DFT results

* superlattice of alternating (111) layers of perovskite SrZrO3 and BaZrO3, 3 and 1 cation planes in turn, stress-free: GGA-PBEsol (remark: not checked against measurements) energy relative to 0.75 perovskite SrZrO3 + 0.25 perovskite BaZrO3 36.8 meV per formula unit